## A-type La2O3, Zn_La defect, charge +1, spin 1, about Cs symmetry, nucleus: La with 7 O at 2.35 to 2.81 Å, 2.76 Å from the atom with the most spin, mean of 2 alike
HSE06 results
remark: a lower, rearranged state exists; the isotropic part lacks core polarization
smallest-magnitude principal value of the HFC tensor A(¹³⁹La): -6.24 MHz
intermediate-magnitude principal value of the HFC tensor A(¹³⁹La): -6.57 MHz
largest-magnitude principal value of the ¹³⁹La hyperfine tensor: -8.30 MHz

## α-Al2O3 (space group R-3c), Ga on Al's site next to La on Al's site, charge +2, spin 1, about C1 symmetry, nucleus: La with 10 O at 2.14 to 3.01 Å, part of the defect, 4.19 Å from the atom with the most spin
HSE06 results
remark: the isotropic part lacks core polarization
smallest-magnitude principal value of the HFC tensor A(¹³⁹La): 27.5 MHz
intermediate-magnitude principal value of the HFC tensor A(¹³⁹La): 51.1 MHz
largest-magnitude principal value of the ¹³⁹La hyperfine tensor: 102 MHz

## monoclinic HfO2 (space group P21/c), La on Hf's site next to Y on Hf's site, charge -1, spin 1/2, about C1 symmetry, nucleus: La with 7 O at 2.24 to 2.44 Å, part of the defect, 2.3 Å from the atom with the most spin
HSE06 results
remark: this charge is never the stable one; the isotropic part lacks core polarization
smallest-magnitude principal value of the HFC tensor A(¹³⁹La): 119 MHz
intermediate-magnitude principal value of the HFC tensor A(¹³⁹La): 120 MHz
largest-magnitude principal value of the ¹³⁹La hyperfine tensor: 280 MHz